Simulation summary

pristine Ir(111), band of the C-H stretch of CH bonded to two C and Pt (2 modes per cell) at the reacting site after the step Pt(MeCp)Me3 → C9H15Pt* + H* (Pt(MeCp)Me3 dissociates at a C-H bond of the ring's methyl), 1.0 nm² per periodic cell by GGA-PBEsol (remark: the product may have lower forms) -> mean length of the bonds involved in the stretch 1.092 angstrom
monoclinic HfO₂, F substitutional on O adjacent to a Zr substitutional on Hf, charge-state-specific ground-state geometry by r²SCAN (remark: the supercell may bias an open shell's anisotropy; not checked against measurements) -> formation energy sensitivity to equibiaxial tensile strain in the (001) plane for the defect with charge 0, ∂E_form/∂ε -32 meV/%, slope of defect formation energy vs. axial tensile strain, uniaxial stress in the [100] direction, q = 0 -34 meV/%
amorphous In-Ga-Zn oxide (In:Ga:Zn = 5:1:6), Ga atom (bonded to 4 O at 1.82 to 1.94 Å), defect-free, quenched sample 5 by r²SCAN (remark: such values missed their lab check; a learned potential made the glass) -> ⁷¹Ga C_Q 22.3 MHz, η (EFG) 0.46
Janus monolayer TaOClBr of NbOI₂ type with Cl on top and Br on the bottom, initialized with a polar distortion and relaxed by LDA (remark: not checked against measurements; it has no polar well) -> theoretical band gap Eg 0.81 eV
InMe3 adsorbed on GaN(0001), with three Cl for every four top Ga atoms, 0.95 intact molecules per nm² by r2SCAN+rVV10 (remark: not checked against measurements; partly dissociated, with a bond stretched by over 18%; the slab has an unscreened polarization field; a bond of the surface opens) -> E_ads (negative for stable adsorption) -1.20 eV
hydroxylated β-Ga2O3(010), with 5.8 terminal OH and 5.8 bridging OH per nm², surface O atom (bonded to H and Ga, and to Si of the adsorbate; donating an H bond to Cl; 0.2 Å below the adsorbate-free surface's top heavy atom) beside reacted SiMe3Cl (split into C3H9Si (on O) and Cl (on Ga)), coverage 0.73 per nm² by PBEsol ΔSCF on r2SCAN+rVV10 geometries (remark: its lab check passed, but had no case like this; other products may be lower) -> O 1s core ionization energy (relative to the vacuum level of the surface with no adsorbate, calibrated using one experimental peak) 538.07 eV, O 1s chemical shift referenced to the substrate's own O 1s line 2.29 eV
hexagonal GeO₂, Cd substitutional on Ge by DD-RSH-CAM (remark: a further charge may be stable) -> lowest stable defect charge state -2 e
polar orthorhombic (Pca21) Hf0.5Zr0.5O2 with Y on 12.5% of the cation sites and compensating vacancies on 3.12% of the O sites, (001) film at +2% biaxial strain, one quasi-random Hf14Zr14Y4O62 cell, uniform polarization reversal with oxygen crossing the cation planes, through Pbcm by LDA (remark: not checked against measurements) -> energy barrier to polarisation reversal, ΔEb 164.8 meV per formula unit, E_reversed − E_initial (dopants fixed in place) 19.6 meV per formula unit, Psp (half the switching charge along c) 69.5 μC cm⁻²
alpha-CaF₂, Be interstitial migration, path: the lowest for long-range travel, charge +2 by GGA-PBEsol (remark: a rival form or path lies close; not checked against measurements) -> activation volume for migration (positive when the barrier increases with pressure) 0.2 Å³, biaxial strain sensitivity of the activation energy for migration, (001) plane, tension positive, signed minimum over orientations -25 meV/%, rate of change of the diffusion barrier with equibiaxial tensile strain in the (001) plane, highest value over orientations 10 meV/%, lowest (signed) strain coefficient of the migration energy among orientations, under uniaxial tension along [110] -32 meV/%, largest (most positive) strain coefficient of the migration energy among orientations, under uniaxial tension along [110] 37 meV/%
4H-SiC, C-on-Si antisite adjacent to a C-on-Si antisite, 4H polytype, charge +1, C1 symmetry, local vibrational mode: the 2nd highest of 5 by r²SCAN (remark: may lie within the host's longitudinal optical band) -> wave number within the harmonic approximation 989 cm⁻¹, harmonic frequency with both ¹²C atoms of the defect replaced by ¹³C 970 cm⁻¹
V₂N [P-31m], Au interstitial migration by r²SCAN -> net Bader charge of the Au atom in the transition state -0.83 e, m_Au at the TS 0 μ_B, relaxation volume ΔV_rel at the transition state 18.9 Å³, shortest Au-V interatomic distance at the saddle point 2.27 angstrom, shortest Au-N interatomic distance at the saddle point 2.56 angstrom
2L InTe with GaSe-type layers in antiparallel orientation and AbbA BaaB registry, anion positions in capital letters, lowest atomic plane first by rev-vdW-DF2 (remark: not checked against measurements; sensitive to the choice of valence shells) -> vdW gap d_vdW (atomic plane to atomic plane) 3.299 angstrom
Mo3Si [Pm-3n], Cd on Si's site by r²SCAN -> q_Bader(Cd) -0.39 e, local magnetic moment on Cd 0 μ_B, relaxation volume 6.6 Å³, closest Cd-Mo contact 2.79 angstrom
W [Im-3m], unsupported 1.12-nm-thick nanosheet with (110) faces, made, 5 atomic layers thick, top surface covered by an ordered hydrogen overlayer at 7 atoms nm⁻², T = 300 K, current ∥ [1-1-1] by PBEsol on rescaled r2SCAN geometries (remark: not checked against measurements) -> conductance per unit width in the ballistic limit (Fermi energy shifted by -0.2 eV) 13.6 G₀/nm, conductance per unit width in the ballistic limit (Fermi energy shifted by -0.1 eV) 14.8 G₀/nm, conductance per unit width in the ballistic limit (Fermi energy shifted by +0.1 eV) 16.3 G₀/nm, conductance per unit width in the ballistic limit (Fermi energy shifted by +0.2 eV) 16.9 G₀/nm
aqueous cleavage of the Si-H bond of Si(OH)₃-H by HF₂⁻ with NH₄⁺, with 3 extra water molecules treated explicitly, 1 mol L⁻¹ preassembled etchant, via an associative pathway by ωB97M-V/SMD//B3LYP-D4 (remark: this method missed its lab check) -> activation free energy at 25 °C (largest rise from the reactants or any earlier minimum) 60.9 kJ/mol, log10 k (Eyring, per bond, k in s⁻¹, 25 °C, 1 M preassociated etchant) 2.1
WC [P-6m2], Be interstitial migration by r²SCAN -> net Bader charge of the Be atom in the transition state 1.47 e, m_Be at the TS 0 μ_B, relaxation volume ΔV_rel at the transition state 8.2 Å³, shortest Be-C interatomic distance at the saddle point 1.69 angstrom, shortest Be-W interatomic distance at the saddle point 2.15 angstrom
a-In–Ga–Zn–O with cation ratio In:Ga:Zn = 3:2:1, O atom (bonded to 2 In and 1 Ga; 2.80 Å from the defect) at an O vacancy (charge 0; the missing O was bonded to 1 In and 2 Ga; nearest metals Ga at 1.5 Å, Ga at 1.7 Å, In at 2.7 Å, Ga at 3.3 Å and Zn at 3.6 Å) by r²SCAN (remark: such values missed their lab check; a learned potential made the glass) -> C_Q(¹⁷O) 5.11 MHz, η (EFG) 0.28
the reactant complex of the gas-phase oxidative addition Ru(CH2CHCH2)2 + Si2H6 → Ru(CH2CHCH2)2(SiH3)2, singlet by ωB97M-V//ωB97X-D3(BJ) (remark: not checked against measurements) -> 298 K enthalpy referenced to the isolated reactants -136.2 kJ/mol
AuAl₂ [Fm-3m], Sb substitutional on Al, element-rich limits at μi = μi(pure element) or where a vacancy formation energy reaches zero, other compounds neglected by RPBE on r2SCAN geometries (remark: not checked against measurements) -> solution energy of Sb under Au-rich conditions, relative to bulk Sb 0.73 eV, solution energy of Sb under Al-rich conditions, relative to bulk Sb 1.36 eV
O_i near the SiO₂/4H-SiC interface, polar (0001) and (000-1) faces, 3.1 Å into the amorphous SiO2 from interface 1, the Si face, (0001), of 4H-SiC against SiO2, bonded to 1 O + 1 Si at charge 0, bonded to 2 Si at charge -2 by HSE06 (remark: one site in one model; this method missed its lab check) -> a_iso (17O, atom with the most spin, q = -1) -18.2 MHz
amorphous In-Ga-Zn oxide (In:Ga:Zn = 10:1:1), In atom (bonded to 4 O and 1 H; to 5 O without the defect; 2.02 Å from the defect) at an O vacancy holding one H (charge +1; as H on metal; the missing O was bonded to 4 In; nearest metals In at 2.1 Å, In at 2.1 Å, In at 2.5 Å, In at 2.9 Å and Zn at 3.7 Å) by LAK on r2SCAN geometries (remark: such values missed their lab check, which had only other elements; a learned potential made the glass) -> nuclear quadrupole interaction constant C_Q(¹¹⁵In) 390 MHz
CoSi₂ [Fm-3m], gallium atoms randomly occupying silicon lattice sites, defect-to-lattice-site ratio 2.9:100, corresponding to 4% of the silicon positions by GGA-PBEsol -> crystal density 5.22 g/cm^3, ΔV/V0 vs. the defect-free crystal with equal site count (uncertainty ≥ 0.5 percentage points) 0.6 %
Ti [P6₃/mmc], substitutional Ir on the Ti site at the maximum of the generalized stacking fault energy (GSFE) curve for 1/3[-12-10] slip on the (10-10) plane by r²SCAN (remark: this method probably overstates the magnetism) -> μ(Ir) at the nearest site to the fault plane 0.02 μ_B, magnetic moment of Ir far from the fault 0.01 μ_B
bimolecular gas-phase exchange AlF₃ + BBr₃ → AlBrF₂ + BBr₂F by r2SCAN-D4//ωB97X-D3(BJ) (remark: not checked against measurements) -> TS enthalpy at 298 K relative to separated reactants (singlet pathway, step 2 of 2) -77.6 kJ/mol